{"compound": "PtCu", "space_group": "P6̄m2", "method": "r²SCAN", "phonon resistivity ρph perpendicular to c at T = 300 K [μΩ cm]": 3.537, "300 K lattice-scattering resistivity along c [μΩ cm]": 7.558, "electron-phonon coupling constant λ": 0.190, "mean free path of electrons at 300 K [nm]": 19.93}
{"compound": "rock-salt YSe", "space_group": "Fm-3m", "system": "+2% biaxial strain in the (001) plane", "method": "PBEsol", "remark": "doubtful", "phonon resistivity ρph perpendicular to c at T = 300 K [μΩ cm]": 47.34, "300 K lattice-scattering resistivity along c [μΩ cm]": 32.59, "electron-phonon coupling constant λ": 1.047, "mean free path of electrons at 300 K [nm]": 2.804}
{"compound": "hcp Os", "system": "-0.8% biaxial strain in the (0001) plane", "method": "PBEsol", "phonon resistivity ρph perpendicular to c at T = 300 K [μΩ cm]": 7.316, "300 K lattice-scattering resistivity along c [μΩ cm]": 5.269, "electron-phonon coupling constant λ": 0.402, "mean free path of electrons at 300 K [nm]": 9.156, "measured": "unstrained Os (P63/mmc): electron–phonon coupling constant 0.39 (by McMillan's formula); unstrained Os (hexagonal, P63/mmc): resistivity 9.5 μΩ cm (298 K), resistivity 9.52 μΩ cm"}
{"compound": "LaIr₃B₂", "space_group": "P6/mmm", "method": "PBEsol", "remark": "doubtful", "phonon resistivity ρph perpendicular to c at T = 300 K [μΩ cm]": 61.59, "electron-phonon coupling constant λ": 0.840, "mean free path of electrons at 300 K [nm]": 5.272}